According to HISS, W on Ga's site with added H near the interface of amorphous Al2O3 on β-Ga2O3(-201) (0.3 Å into the β-Ga2O3 from interface 1) (remark: one site in one model; one charge is only metastable; includes a wider rearrangement of the stack; not checked against measurements) has an ε(0/-1) above the β-Ga<sub>2</sub>O<sub>3</sub> valence band maximum of 6.34 eV.